r2SCAN+rVV10 run on bare Ge(100) in the p(2×2) buckled-dimer reconstruction, O atom (bonded to 2 O) of intact adsorbed O3, coverage 0.78 per nm² (remark: at best metastable, as a reacted form is lower) finished: d_O-O = 1.45 Å, vertical offset Δz from the highest non-H atom of the pre-adsorption surface = 1.6 Å
HSE06 on r2SCAN geometries run on amorphous form of InGaZnO4, O atom (bonded to 3 In and 1 Ga; 3.32 Å from the defect) at an O vacancy holding one H (charge -1; as H on metal; the missing O was bonded to 3 In and 1 Zn; nearest metals In at 1.7 Å, Zn at 1.7 Å, In at 2.1 Å, In at 2.5 Å and Ga at 3.6 Å) (remark: such values missed their lab check; a learned potential made the glass; it may ionize in a larger cell; metals trap two of the electrons, and in HSE06 such forms are almost never as stable as charge +1) finished: ¹⁷O C_Q = 2.07 MHz